According to r²SCAN, SrYON (space group Pbcm, orthorhombic) has a main component Vzz of the EFG tensor at O of -1.36 ×10²¹ V/m², an oxygen electric field gradient (EFG) asymmetry parameter of 0.43, an unsigned quadrupole coupling constant (QCC) of O of 0.842 MHz, a highest-frequency O NQR line of 0.244 MHz, a main component Vzz of the EFG tensor at N of 0.87 ×10²¹ V/m² and a nitrogen electric field gradient (EFG) asymmetry parameter of 0.75. According to r²SCAN+rVV10, La6PtAs2S3 (space group C2/m) has a net magnetization of 0.04 μ_B/atom.